Q: What does rev-vdW-DF2 give for a sheet of MoWSe4?
A: The electron affinity is 3.88 eV.

Task: estimate the r²SCAN result for a two-dimensional structure of W$_3$S$_4$Se$_2$ (+2.4% biaxial strain in its plane) (remark: doubtful).
Answer: electron affinity 4.05 eV

Task: estimate the GGA-PBE result for a sheet of GeO.
Answer: electron affinity 3.24 eV

Q: What does HSE03 give for a two-dimensional structure of W$_3$Se$_5$S (remark: doubtful)?
A: The electron affinity is 3.66 eV.

Task: estimate the GGA-PBE result for a two-dimensional structure of MoTe$_2$.
Answer: electron affinity 3.79 eV

Q: What does HSE06@PBE give for a two-dimensional structure of ZrPtS$_2$Se$_2$ (+0.75% biaxial strain in its plane) (remark: doubtful)?
A: The electron affinity is 4.63 eV.

Task: estimate the LDA result for a two-dimensional structure of AsSbSeTe$_2$.
Answer: electron affinity 4.36 eV

Q: What does GGA-PBE give for a two-dimensional structure of ZnBi$_2$Te$_4$ (on the lattice of MnBi2Te4)?
A: The electron affinity is 4.46 eV.